| Crystal | System | Theory | Remark | Parent bulk phase energy with the monoclinic (P21/c) bulk set to zero [meV per cation] |
|---|---|---|---|---|
| vacuum-separated HfO2 (100) slab containing 8 cation planes and constructed from the tetragonal structure (space group P42/nmc) | orientation given for a 3.6 × 3.6 × 5.2 Å bulk cell, each surface with 3 NH in place of 3 O per 37 Å² | HSE06 on r²SCAN+rVV10 geometries | not checked against measurements | 154.7 |